C12H16CdN2O10 in P-1 by r²SCAN+rVV10 shifted to the HSE06 gap => long-wavelength refractive index 1.75, ε∞ 3.06, n at 589 nm 1.79, static electronic birefringence 0.353, double refraction for 589 nm light 0.396, Abbe value 23